First-principles data

When Na2GeO3 (sodium germanate) (Cmc21) (+3% biaxial strain in the (001) plane) is calculated with DFT (r2SCAN), the mean in-plane stress (negative in compression) is 3.521 GPa.